Compound & Symmetry & System & Theory & Remark & Result \\
\hline
NaLiTiF6 & P312 & - & HSE06 hybrid DFT & - & energy of mixing from Li2TiF6 and Na2TiF6 in the P-31m structure 16.01 meV/atom \\
CrPdAu₂ & P4/mmm & - & optB86b-vdW & - & theoretical band gap 0.0 eV \\
ordered NaBr₀.₂I₀.₈ & I4/mmm & - & BLYP & - & theoretical widest gap near the Fermi level 3.680 eV; theoretical gap between filled and empty levels 3.680 eV \\
NaAgV₂O₄F₄ & P2/c & - & HSE06 hybrid DFT & - & theoretical widest gap near the Fermi level 3.620 eV; theoretical gap between filled and empty levels 3.620 eV \\
D022 TaPd₃ & I4/mmm & Ti substituting for Ta, 1 in every 9 substituted & PET-OMat-S (machine-learned potential) & - & substitution energy -0.7 eV \\
Y₂PdAu₃Ga₄ & P4̄m2 & neutral Au vacancy (5-fold site), 30-atom host supercell, chemical potentials taken from the elemental phases & r2SCAN meta-GGA & - & formation energy 1.4 eV \\
AgCd₂AlTe₄ & I4̄2m & - & mTASK & - & mean electron effective mass 0.17 electron masses \\
CuAg3Au4O8 & Pm & - & rev-vdW-DF2 & - & formation energy -0.2 eV per atom \\
HfNbCN & P3m1 & - & DFT (PBEsol) & - & elastic constant C33 588.6 GPa; elastic constant C44 118.3 GPa; Poisson's ratio (Hill average) 0.268; longitudinal speed of sound in a polycrystal 6.773 km/s; transverse speed of sound in a polycrystal 3.813 km/s; elastic Debye temperature 564.1 K \\
Cs₂AuH₅ & I4mm & - & r2SCAN meta-GGA & - & formation energy -0.2 eV per atom \\
Li₂PbF₆ & R3 & Mg substituting for Li (site 1 of 2), 1 in every 8 substituted & HSE06 hybrid DFT & doubtful: a missing or small moment may come from starting with too little spin, or none & theoretical gap between filled and empty levels 0.000 eV \\
Hf₅TiCuTe₂ & Amm2 & - & r2SCAN meta-GGA & - & density of states within about 0.4 eV of the Fermi level 0.561 states/eV per atom; energy of mixing from Hf6CuTe2 and Ti6CuTe2 in the P-62m structure 21.36 meV/atom \\
GaAlSeS & P3m1 & - & N12-SX & - & theoretical smallest direct gap 2.980 eV; hole mass (harmonic mean over directions) 0.585 m_e \\
Ga3BNAs3 & P1 & neutral Ga-on-As antisite (next to 4 Ga), 32-atom cell, from the pure elements & DFT-LDA & doubtful: it includes the strain energy of another functional's geometry & formation energy 1.3 eV \\
CaAu₂Al(100) surface & Pnma & thickness t = 3.7 Å & DFT (PBEsol) & - & surface energy 1.1 J/m² \\
Tl₂TaNbO₂Br₈ & P1 & - & MACE-MPA-0 (machine-learned potential) & doubtful: it includes the strain energy of another functional's geometry & energy of mixing from TlNbOBr4 and TlTaOBr4 in the C2 structure 0.969 meV/atom \\
MoGa₃ & P4₂/mnm & - & r2SCAN meta-GGA & - & lattice constant a 6.483 Å; lattice constant c 7.374 Å \\
AlIn₄GaP₄As₂ & Cm & - & HSE06 hybrid DFT & - & theoretical band gap 1.4 eV \\
Al₄AsPSb₂ & C2 & - & r2SCAN meta-GGA & - & mean electron effective mass 0.32 electron masses \\
Ti₂TaSi₆ & C222 & neutral Si vacancy (10-fold site), 36 atoms per supercell & SOGGA & - & density of states within about 0.4 eV of the Fermi level 0.406 states/eV per atom \\
WSi(101) surface & P4/nmm & thickness t = 11.0 Å & MS2 & doubtful: it includes the strain energy of another functional's geometry & surface energy 2.9 J/m² \\
LaAu2 & Imma & (110) surface, 7.8 Å film & DFT (PBEsol) & - & density of states within about 0.2 eV of the Fermi level 0.766 states/eV per atom \\
GaScO₃ & R3c & - & r2SCAN meta-GGA & - & bulk modulus 195 GPa \\
MgZn₃S₂Se₂ & R3m & neutral Se-on-S antisite defect (next to 1 Mg and 3 Zn), 32-atom host supercell, chemical potentials taken from the elemental phases & SevenNet-l3i5+D3(BJ) (machine-learned potential) & - & formation energy 0.4 eV \\
ordered Ga₀.₂Al₀.₈N(110) surface & I4/m & thickness t = 18.3 Å & r²SCAN+D4 & - & electron affinity 2.3 eV \\
ZrGe₃(001) surface & Cmcm & thickness t = 9.6 Å & r2SCAN meta-GGA & - & work function 4.3 eV \\
VPt₂S₃Se₃ & Cm & - & TASK & - & largest spin moment on one atom 1.587 μB \\
Sr₅Zn₆ & Cmmm & - & MS1 & - & density of states within about 0.4 eV of the Fermi level 0.805 states/eV per atom \\
MgZrNi & P6̄2m & - & DFT (PBEsol) & - & density of states within about 0.4 eV of the Fermi level 0.880 states/eV per atom \\
Fe₅As(010) surface & Cmmm & thickness t = 11.8 Å & DFT (PBEsol) & - & theoretical band gap 0.0 eV \\
C14 Laves phase ScTc2 & P63/mmc & - & r2SCAN meta-GGA & - & density of states within about 0.4 eV of the Fermi level 0.850 states/eV per atom \\
Al5Se8 & F-43m & (001) surface, 5.2 Å film & HSE06 hybrid DFT & doubtful: it includes the strain energy of another functional's geometry & surface energy 0.1 J/m² \\